a dielectric-dependent hybrid+SOC predicts that the PbSnO$_3$–BaTi$_{0.5}$Sn$_{0.5}$O$_3$ heterointerface, coherently strained to (001)-oriented PbSnO$_3$ (remark: this method failed a lab check: barrier for electrons) has a ΔE$_c$ (BaTi0.5Sn0.5O3 relative to PbSnO3) of 1.014 eV.